First-principles data

* δ-NbN(100) on a calcium scandate (001) substrate: r2SCAN+rVV10 shortest nearest-neighbour distance across the interface 2.14 Å, potential step due to the interface dipole 0.682 eV